First-principles data

According to HSE06, intermetallic Ti6WIr5 (Cmmm) has a theoretical band gap of 0.00 eV. At the HSEsol level, the (010) surface plane of SrCF (C2/m) (4.1 Å thin film) shows a theoretical band gap of 4.64 eV. According to PBEsol, IrAlO4 (iridium aluminum oxide) (P21/c) has a theoretical band gap of 0.00 eV. According to r²SCAN, intermetallic Lu3Ru2Al (P4/mmm) has a theoretical band gap of 0.00 eV.